DFT results

According to rev-vdW-DF2, cyclo[CCH(O)CH$_{2}$CH$_{2}$CHCH]* + O* → cyclo[CCH(O)CH$_{2}$CHCHCH]* + OH* on Ru(10-11) has a TS C···H distance (bond cleavage) of 1.45 Å, a d(H–O) at the transition state for the incipient bond of 1.17 Å, a transition-state imaginary-mode wavenumber with immobile slab atoms, sign dropped of 1225 cm^-1, a Bader charge on the adsorbate in the transition state (net) of -1.45 e and a ΔE$_{ZPE}$‡ for the forward reaction of -0.09 eV.